Simulation summary

We ran HSE06 on intermetallic AuAg<sub>3</sub>In<sub>2</sub> (Amm2) and found that its calculated E<sub>gap</sub> is 0.00 eV.
We ran LDA on YAgGe<sub>2</sub>S<sub>4</sub> (P2/m) and found that its G<sub>VRH</sub> is 37.81 GPa, its polycrystalline Young's modulus (Hill) is 98.15 GPa, its Voigt-Reuss-Hill Poisson ratio ν<sub>VRH</sub> is 0.298, its speed of sound (longitudinal, polycrystalline) is 5.103 km s⁻¹, its S-wave velocity of the polycrystalline material is 2.737 km s⁻¹ and its θ<sub>D</sub>^el is 339.0 K.
We ran HSE12 on Pt2AuAl (P4/mmm) (remark: without LO-TO splitting) and found that its maximum zone-center phonon frequency (no LO-TO splitting) is 199 cm^-1.
We ran rev-vdW-DF2 on the yttrium hafnium nitride YHf<sub>2</sub>N<sub>3</sub> (I4/mmm) and found that its V/N is 12.4 Å3/atom.
We ran PET-OMat-S (machine-learned potential) on the lithium yttrium palladium silicide LiYPdSi (F-43m) and found that its V/N is 16.8 Å3/atom.
We ran LC-ωPBE on wurtzite CdS (P63mc) (+1% uniaxial strain along [0001]) and found that its calculated direct gap E<sub>g</sub>,dir is 7.023 eV. In experiments on unstrained CdS (hexagonal, P63mc), the band gap is 2.42 eV.
We ran LDA on intermetallic La<sub>2</sub>NiPtBi<sub>2</sub> (P-4m2) and found that its V/N is 25.2 Å3/atom.
We ran r2SCAN+D3(BJ)-ATM on Rb2LiZrOF5 (I4mm) and found that its V/N is 15.0 Å3/atom.
We ran PET-OMat-S+D3(BJ) (machine-learned potential) on Cd<sub>5</sub>S<sub>2</sub>Se<sub>2</sub>Te (R3m) and found that its compression modulus is 50 GPa.
We ran PBEsol on NaBiS<sub>2</sub> (sodium bismuth disulfide) (R-3m) and found that its V/N is 29.9 Å3/atom.
When In<sub>6</sub>P<sub>2</sub>As<sub>3</sub>Sb (P-4m2) is calculated with HSE06, the V/N is 28.5 Å3/atom.
When CaZrCu2 (P4/mmm) (on the lattice of CaZrIr2) is calculated with AM05 (remark: doubtful), the average electron speed at the Fermi level is 3.362 10⁵ m/s.
We ran PET-OMAD-S (machine-learned potential) on intermetallic TiRhAl<sub>6</sub> (P4/mmm) and found that its C<sub>44</sub> is 73.55 GPa, its Voigt-Reuss-Hill Poisson ratio ν<sub>VRH</sub> is 0.283, its speed of sound (longitudinal, polycrystalline) is 6.593 km s⁻¹, its S-wave velocity of the polycrystalline material is 3.626 km s⁻¹ and its θ<sub>D</sub>^el is 488.9 K.
When intermetallic VNb (Fd-3m) (cell parameters taken from TaNb) is calculated with r2SCAN, the electronic DOS in a window of about ±0.2 eV centered on the Fermi energy is 0.908 states/eV per atom, the average electron speed at the Fermi level is 3.522 10⁵ m/s and the spin polarization near the Fermi level is -5.41 %.
We ran MS-B86bl on YSc2InN (P4/mmm) and found that its ΔE<sub>f</sub> is -1.06 eV atom⁻¹.
We ran r2SCAN on LiHg<sub>2</sub>TlSe<sub>2</sub>S<sub>2</sub> (C2) and found that its average distance d<sub>avg</sub> from S to the 4 nearest atoms is 2.534 Å and its average distance d<sub>avg</sub> from Se to the 4 nearest atoms is 2.643 Å.